Computed values

C6H18Cr2N12 [R-3, no. 148], external pressure of 2 GPa
functional: r²SCAN+rVV10
relative change in volume ΔV/V_0: -8.224 %

CoNiGe2Si2 [R3m, no. 160], external pressure of 2.5 GPa
functional: r²SCAN
relative change in volume ΔV/V_0: -1.582 %

Sc4IrAg2Zn [R-3m, no. 166], external pressure of 8 GPa
functional: r²SCAN
relative change in volume ΔV/V_0: -6.511 %

In4Al2N3Sb3 [P3m1], at 1.5 GPa
functional: r²SCAN+rVV10
relative change in volume ΔV/V_0: -2.721 %

IrNiSi [P4/nmm, no. 129], external pressure of 3 GPa
functional: r²SCAN
relative change in volume ΔV/V_0: -1.171 %

WPd2NiGe2 [P-4m2, no. 115], external pressure of 3 GPa
functional: r²SCAN
relative change in volume ΔV/V_0: -1.606 %

As2SSe2 [R-3m, no. 166], external pressure of 4 GPa
functional: r²SCAN+D3(BJ)
relative change in volume ΔV/V_0: -7.416 %

YLuN2 [P-3m1], at 8 GPa
functional: r²SCAN
relative change in volume ΔV/V_0: -4.084 %

TiAl2 [I41/amd], at 5 GPa
functional: r²SCAN
relative change in volume ΔV/V_0: -3.850 %

Y8Te3 [R-3m, no. 166], external pressure of 2 GPa
functional: r²SCAN
relative change in volume ΔV/V_0: -4.058 %

Zn4S3Te [R3m], at 6 GPa
functional: HSE
relative change in volume ΔV/V_0: -7.397 %

TiHfN2 [R-3m, no. 166], external pressure of 6 GPa
functional: r²SCAN
relative change in volume ΔV/V_0: -2.051 %

In3GaP4 [R-3m, no. 166], external pressure of 1.5 GPa
functional: r²SCAN
relative change in volume ΔV/V_0: -1.641 %

Cd7S5SeTe [R3m], at 6 GPa
functional: r²SCAN
relative change in volume ΔV/V_0: -6.577 %

Ti3GaN2 [P6_3/mmc, no. 194], external pressure of 7.5 GPa
functional: r²SCAN
relative change in volume ΔV/V_0: -3.493 %

Ba3NbFe2S9 [P-3m1, no. 164], external pressure of 0.5 GPa
functional: r²SCAN
relative change in volume ΔV/V_0: -0.747 %

Fr2NiH4 [I4/mmm, no. 139], external pressure of 3 GPa
functional: HSE
relative change in volume ΔV/V_0: -16.07 %

C4H20B4Cl2N2O6 [P-1, no. 2], external pressure of 0.5 GPa
functional: HSE06+D3
relative change in volume ΔV/V_0: -3.326 %

W2CrSe4Te2 [P3m1], at 4 GPa
functional: r²SCAN+rVV10
relative change in volume ΔV/V_0: -7.477 %

alpha-Fe2O3, external pressure of 5 GPa
functional: r²SCAN
remark: doubtful: the run may have ended in a false, metastable or unconverged electronic or spin state
relative change in volume ΔV/V_0: -17.04 %

Cs2SnCl2At2 [I4/mmm, no. 139], external pressure of 2 GPa
functional: HSE
relative change in volume ΔV/V_0: -10.85 %

In4GaSb5 [R-3m, no. 166], external pressure of 3 GPa
functional: r²SCAN
relative change in volume ΔV/V_0: -4.648 %

HfSTe [R-3m, no. 166], external pressure of 8 GPa
functional: r²SCAN+rVV10
relative change in volume ΔV/V_0: -14.48 %

C5N4 [R3c], at 1 GPa
functional: HSE06+D3
relative change in volume ΔV/V_0: -8.949 %